DFT results

Q: What does DFT (r2SCAN) give for a slab model of the (11-20) surface of InGaN2 (about 8 Å thick (on the ordered crystal's own axes))?
A: The calculated E_g^dir is 1.123 eV.

Task: estimate the DFT (PBEsol) result for InGa3N4 in Cm.
Answer: enthalpy of formation -0.42 eV/atom

Q: What does DFT (PBEsol) give for a neutral H interstitial in La2BiO2 in I4/mmm (25-atom cell)?
A: The largest displacement of a host atom is 0.262 Å.

Task: estimate the r2SCAN+SOC result for TiTaSi4(010) surface in Amm2 (5.3 Å film) (remark: doubtful: it includes the strain energy of another functional's geometry).
Answer: surface energy σ 2.03 J/m^2

Task: estimate the MACE-MPA-0 (machine-learned potential) result for neutral antisite Co on the Ni sublattice (Co_{Ni}) in Fe3Co2Ni in P4/mmm (24-atom cell, from the pure elements).
Answer: ΔE_f -0.29 eV

Task: estimate the DFT-LDA result for a sheet of Sb4SSe2Te3 in Cm (3 layers) (remark: doubtful).
Answer: ionization potential (IP) 5.37 eV

Q: What does DFT-LDA give for the (010) surface of orthorhombic NiGe in Pnma (7.0 Å film)?
A: The work function φ is 4.61 eV.

Q: What does DFT (PBEsol) give for HfZr3O8 in Amm2?
A: The cell parameter a is 3.580 Å, the unit cell dimension b is 7.157 Å and the unit-cell parameter c is 10.33 Å.

Q: What does PET-MAD-S 1.6 (machine-learned potential) give for In2Al5GaAs5N3 in Pm?
A: The bulk modulus K is 90 GPa.

Q: What does PW91 give for Au3CuSn4(100) surface in C2/m (5.4 Å film)?
A: The density of states within about 0.2 eV of the Fermi energy is 0.460 states/eV per atom.

Q: What does DFT-LDA give for a (001)-oriented surface of naquite (iron monosilicide) (8.8 Å film)?
A: The largest local spin magnetic moment μ_spin is 1.555 μB.

Q: What does DFT (PBEsol) give for the (11-20) surface of Ni2AuAlSb2 in R3m (8.3 Å film) (remark: doubtful)?
A: The density of states within about 0.2 eV of the Fermi energy is 0.577 states/eV per atom.